Calculated properties

- rubidium gallium aluminum chloride (RbGaAl$_{2}$Cl$_{8}$) (R$\bar{3}$): r2SCAN+rVV10 electron density-of-states effective mass 0.73 m_e, CB effective density of states at 300 K 1.6e+19 per cm³, energy separation between the two lowest conduction bands 0.42 eV, hole effective mass m$_{h}$* 6.6 m_e, hole DOS effective mass 14 m_e, effective density of states in the valence band at 300 K 1.3e+21 per cm³
- TaFe$_{2}$Ru intermetallic (F$\bar{4}$3m): r2SCAN unscreened plasma energy of the conduction electrons 2.80 eV, lowest plasmon energy ħω_pl 16.29 eV, solar absorptance of an opaque sample 40 %, fraction of daylight transmitted by a 10-nm-thick film 18 %, average interband ε₂ between 800 and 2500 nm 53
- RuPtGa$_{2}$ intermetallic (P4/mmm): r2SCAN shear modulus of elasticity 65.8 GPa, modulus of elasticity 179 GPa, Poisson's ratio σ 0.36, density 12.9 g/cm^3, bulk modulus 213 GPa, A^U 0.37
- yttrium iridium tin silicide (Y$_{3}$Ir$_{9}$Sn$_{3}$Si$_{2}$) (P$\bar{6}$2m): r2SCAN optical dielectric constant (real part, 633 nm) 2.4, dielectric loss factor ε″ at 633 nm wavelength 17
- magnesium cadmium indium chloride (MgCdInCl$_{5}$) (C2/c): r2SCAN+rVV10 mean energy of the filled chlorine 3p states measured from the valence band edge -2.77 eV
- Mn$_{2}$Rh$_{9}$Pd intermetallic (P4/mmm): r2SCAN shear modulus of elasticity 117 GPa, modulus of elasticity 300 GPa, Poisson's ratio σ 0.28, density 11.4 g/cm^3, bulk modulus 227 GPa, A^U 0.60
- EuCu (Pnma): r2SCAN elastic constant C$_{44}$ 22.3 GPa, elastic constant C$_{55}$ 16.9 GPa, elastic constant C$_{66}$ 21.2 GPa
- barium platinum gold oxide (Ba$_{6}$PtAu$_{2}$O) (P2$_{1}$/c): r2SCAN mean atomic volume 35.2 Å³/atom
- yttrium magnesium tin nitride (YMg$_{2}$SnN) (P4/mmm): r2SCAN N(E$_{F}$) with SOC 0.03 per eV per atom
- rubidium silver nickel fluoride (Rb$_{3}$AgNi$_{2}$F$_{9}$) (C2/m): HSE06 calculated E$_{g}$^dir 1.95 eV
- LiRhF5 (C2/c): HSE06 calculated E$_{g}$^dir 2.46 eV
- C$_{8}$H$_{8}$N$_{8}$O$_{7}$ (P$\bar{1}$): r2SCAN+rVV10 C–C nearest-neighbor distance 1.37 Å
- TaRhGa intermetallic (P6$_{3}$/mmc): r2SCAN N(E$_{F}$) with SOC 0.57 per eV per atom
- TiNbPd$_{2}$ intermetallic (P4/mmm): r2SCAN Ti-site V$_{zz}$ 0.38 ×10²¹ V/m², Ti quadrupolar asymmetry parameter η$_{Q}$ 0.00, absolute value of the nuclear quadrupole coupling constant of titanium 2.24 MHz, Ti NQR frequency ν$_{NQR}$ (highest line) 0.480 MHz, Nb-site V$_{zz}$ -1.65 ×10²¹ V/m², Nb quadrupolar asymmetry parameter η$_{Q}$ 0.00
- ScNb$_{2}$Ga$_{4}$ intermetallic (I4/mmm): r2SCAN number of electrons in occupied 4p states per Ga atom 2.2, normalized first moment of the occupied Ga 4p projected density of states about E$_{F}$ -3.12 eV
- Ca2PtInO6 (P21/c): r2SCAN absolute value of the spin moment μ$_{S}$ at the Pt site (SOC included) 0.00 μ_B, total m$_{s}$ (with SOC) 0.00 μB per formula unit